a single Cu adatom at an Ge-substituted A-type step of Cu(111), with every second edge atom replaced by Ge was studied in r2SCAN+rVV10 (remark: this method missed its lab check on metal adatoms; the added element's arrangement is assumed), where its adsorption energy at the step's foot, from the free atom (negative if bound) equals -3.802 eV.